Computed values

According to r²SCAN, MgFePdPt (F-43m) has a magnetisation of 0.74 T and a spin polarisation at Fermi level of -54 %.
At the r²SCAN level, Cr4AuGaC2 (P-6m2) shows a magnetisation of 0.039 T and a spin polarisation at Fermi level of 48 %.